Simulation summary

At the r2SCAN+rVV10 level, a thin film exposing the (0001) face of lanthanum trialuminide (LaAl$_3$) (≈9 Å thick, Al → Au substitution at the outermost Al sites) shows a work function of 3.67 eV.
At the PBE level, the (001) surface plane of AgSr$_2$O$_4$ (space group I4/mmm, tetragonal) (18.7 Å thick film) shows a work function of 4.10 eV.
At the r2SCAN level, a (010) film of Th2SiGe (about 12 Å thick (on the ordered crystal's own axes), with Sc for the outermost Th) shows a work function of 3.71 eV.
According to vdW-DF-C09, the (10$\bar{1}$0) surface plane of NiAs-type PtSb (space group P6$_3$/mmc, hexagonal) (11.0 Å thick film) has a work function of 4.58 eV.
According to LDA, the (11-20) surface of PdCoOSe (space group R3m) (6.3 Å film) has a work function of 5.26 eV.
At the LDA+SOC level, the (101) surface plane of CuAu-type BiNa (11.3 Å thick film) shows a work function of 3.78 eV.
According to WC, the (10$\bar{1}$0) surface plane of CoRh (space group P6$_3$/mmc, hexagonal) (4.5 Å thick film) has a work function of 4.93 eV.
At the r2SCAN+rVV10 level, the (100) surface plane of Pd$_2$CaP$_2$ (space group I4/mmm, tetragonal) (8.2 Å thick film) shows a work function of 4.15 eV.
According to PBEsol, a thin film exposing the (100) face of Cu$_2$ThGe$_2$ (slab thickness of about 8 Å, indexed in the ordered cell, Cu atoms nearest the surface replaced with Ag) has a work function of 4.38 eV.
At the PBE+rVV10L level, the (010) surface plane of MoWGe$_2$Si$_2$ (space group Amm2, orthorhombic) (9.3 Å thick film) shows a work function of 4.41 eV.
At the PBEsol level, a thin film exposing the (110) face of RhMg (≈11 Å thick, Rh → Au substitution at the outermost Rh sites) shows a work function of 4.18 eV.
As measured, ZrN (Fm-3m) has a work function of 3.9 eV. According to PBEsol, the (10-10) surface of ZrN (space group P63/mmc) (11.0 Å film) has a work function of 4.01 eV.
At the PBE level, the (010) surface plane of PtIrO$_4$ (space group Cmmm, orthorhombic) (6.5 Å thick film) shows a work function of 6.37 eV.
According to PBEsol, the (100) surface plane of InNi$_2$Sc$_2$ (space group P4/mbm, tetragonal) (10.6 Å thick film) has a work function of 3.35 eV.
At the PBE level, the (100) surface plane of LaGeSn (space group I$\bar{4}$m2, tetragonal) (4.3 Å thick film) shows a work function of 3.51 eV.
At the AM05 level, the (001) surface of B20 MnSi (space group P213) (4.5 Å film) shows a work function of 4.23 eV.
According to PBEsol, the (010) surface plane of MoPt2-type Pt$_2$V (space group Immm, orthorhombic) (5.7 Å thick film) has a work function of 4.76 eV.
At the r2SCAN level, the (010) surface plane of Nb$_2$AsP (space group Pc, monoclinic) (4.8 Å thick film) shows a work function of 4.67 eV.
At the LDA level, a sheet of TaMoS4 (space group Pm) (2 layers) shows a work function of 6.23 eV.
According to LDA, the (001) surface plane of palladium diarsenide (PdAs$_2$) (space group Pa$\bar{3}$, cubic) (11.9 Å thick film) has a work function of 5.13 eV.
According to PBE, a (111) film of NiAs2 (about 10 Å thick, with P for the outermost As) has a work function of 5.01 eV.
According to PBE, the (10-10) surface of PtFe (space group R-3m) (4.7 Å film) has a work function of 4.92 eV.
When CoSi (P213) is measured, the work function is 4.87 eV (polycrystal). According to PBEsol, the (110) surface plane of B2 cobalt monosilicide (11.7 Å thick film) has a work function of 4.92 eV.
At the PBE level, the (11-20) surface of TaNbCN (space group R3m) (7.8 Å film) shows a work function of 3.95 eV.